Calculated properties

| Crystal | Symmetry | Functional | Result |
|---|---|---|---|
| RuIr₅Ga₄ intermetallic | P4/mmm | r²SCAN | abs. cross section per particle volume (small sphere in water, 400–700 nm) 15 μm²/μm³; abs. cross section per particle volume (small sphere in water, 700–1350 nm) 4.5 μm²/μm³ |
| strontium manganese iridium oxide (SrMnIrO₆) | P312 | r2SCAN+U shifted to the HSE06 gap | calculated absorption edge offset above E_g 0.28 eV; photon energy at which the direct absorption coefficient reaches 10 μm⁻¹ 2.65 eV; linear absorption coefficient (direct transitions, 589 nm) 2.3 per μm; ideal solar cell efficiency η (thickness L = 0.5 μm, direct absorption) 16.8 % |
| yttrium nickel zinc boride (YNi₃ZnB) | P6/mmm | r²SCAN | Drude plasma energy ħΩ_p 3.71 eV; Fermi velocity v_F (rms) 4.34 ×10⁵ m/s; product of electrical resistivity ρ and carrier mean free path λ 17.2 ×10⁻¹⁶ Ω m²; plasma frequency along the direction where it is lowest 3.12 eV; plasma frequency along the direction where it is highest 4.68 eV; resistivity scaling figure of merit ρλ for the best axis 13.8 ×10⁻¹⁶ Ω m² |
| Ga₃STe₄Y₈ | R3̄m | r2SCAN+rVV10 | abs. cross section per particle volume (small sphere in water, 400–700 nm) 17 μm²/μm³; abs. cross section per particle volume (small sphere in water, 700–1350 nm) 10 μm²/μm³ |
| gadolinium palladium antimonide (Gd₃Pd₆Sb₅) | Pmmn | r²SCAN | Gd 5d projected DOS at the Fermi level (states/eV per Gd atom) 0.51; Gd 4f projected DOS at the Fermi level (states/eV per Gd atom) 0.063; Pd 4d projected DOS at the Fermi level (states/eV per Pd atom) 0.24; Sb 5s projected DOS at the Fermi level (states/eV per Sb atom) 0.030; Sb 5p projected DOS at the Fermi level (states/eV per Sb atom) 0.38 |
| TlCaBiF6 | P-31c | r²SCAN | bismuth electric field gradient (V_zz) 14.2 ×10²¹ V/m²; η of the EFG at Bi 0.00; size of the Bi NMR quadrupolar coupling C_Q 145 MHz; frequency of the uppermost Bi NQR line 24.2 MHz; fluorine electric field gradient (V_zz) 4.44 ×10²¹ V/m²; η of the EFG at F 0.35 |
| BaPdPt₂In₄ intermetallic | R3̄m | r²SCAN | dip position in the reflection spectrum 460 nm; reflectance at the dip 35 % |
| strontium chromium zirconium oxide (Sr₂CrZrO₆) | I4/m | r2SCAN+U shifted to the HSE06 gap | ordinary refractive index at 589 nm 2.35; refractive index along the c axis at 589 nm 2.12 |
| FLaO₃Si | P6̄2c | r²SCAN | bulk modulus K 113 GPa |
| Pd3In2Sb2 | P21/c | HSE | calculated SOC-corrected band gap 0.00 eV |
| yttrium gallium silicide (Y₂GaSi) | Amm2 | r²SCAN | Fermi-level density of states 0.33 per eV per atom |
| strontium calcium gallium silicide (SrCaGa₂Si₂) | P6₃/mmc | r²SCAN | Sr 4d projected DOS at the Fermi level (states/eV per Sr atom) 0.53; Ca 3d projected DOS at the Fermi level (states/eV per Ca atom) 0.46; Ga 4s projected DOS at the Fermi level (states/eV per Ga atom) 0.028; Ga 4p projected DOS at the Fermi level (states/eV per Ga atom) 0.24; Si 3p projected DOS at the Fermi level (states/eV per Si atom) 0.18 |